Simulation summary

wurtzite AlN in P63mc, B on Al's site next to Ga on Al's site, charge 0, Cs symmetry; RPBE at r2SCAN's lattice; ⟨d(B–N)⟩ over 4 N neighbors of the defect B 1.664 angstrom